First-principles data

PtZnSn8 (space group C222)
functional: PET-OMat-S (machine-learned potential)
volume: 25.6 Å³ per atom

Ge<sub>2</sub>PdPt<sub>3</sub>Si<sub>2</sub> (space group Pm, #6), +1.6% strain along [001], no Poisson relaxation
functional: r2SCAN
computed band gap: 0.00 eV

SSe<sub>3</sub>Te<sub>2</sub>Zn<sub>6</sub> (space group P3m1, #156)
functional: PW91
electron effective mass: 0.08 electron masses

S<sub>6</sub>Sn<sub>2</sub>Zr, 2D sheet
functional: PBE
ionization energy: 6.66 eV

Ge<sub>2</sub>O<sub>6</sub>SnZr (space group R3m, #160), +2% biaxial strain parallel to (10-10), zero out-of-plane strain
functional: LAK
energy relative to the unstrained cell: 8.226 meV/atom
mean in-plane stress, positive in tension: 4.905 GPa

GeN<sub>4</sub>Si<sub>2</sub> (space group Pm, #6), at p = 10 GPa
functional: HSE06@PBE
computed smallest direct gap: 5.603 eV

BiBrSn (space group P3m1, #156)
functional: PBE+D3(BJ)
volume: 33.3 Å³ per atom

Cd<sub>4</sub>Se<sub>3</sub>Sn<sub>2</sub>Te<sub>3</sub> (space group P3m1, #156)
functional: PBEsol
volume: 33.9 Å³ per atom

NbTi<sub>5</sub> (space group Pmmm, #47), (010) plane strained biaxially by +2.4%
functional: LDA
density of states within about 0.2 eV of the Fermi level: 1.940 states/eV per atom

Al<sub>3</sub>IrW (space group I4mm, #107)
functional: rev-vdW-DF2
remark: doubtful: it includes the strain energy of another functional's geometry
formation energy: -0.30 eV per atom

Fe<sub>7</sub>Pd<sub>6</sub>Pt (space group P4/mmm, #123), (001) plane strained biaxially by +0.75%
functional: PBEsol
density of states within about 0.4 eV of the Fermi level: 0.763 states/eV per atom
spin polarisation near the Fermi level: -59.13 %
largest spin moment on one atom: 2.918 μB
energy relative to the unstrained cell: 1.213 meV/atom
mean in-plane stress, positive in tension: 2.053 GPa

In6AlGaS8 (space group Amm2)
functional: r2SCAN
lattice constant a: 11.22 Å
lattice constant b: 11.70 Å
lattice constant c: 6.289 Å
density: 4.189 g/cm³
mean distance to the nearest neighbour: 2.476 Å
shortest distance from Ga to its first shell of neighbours: 2.287 Å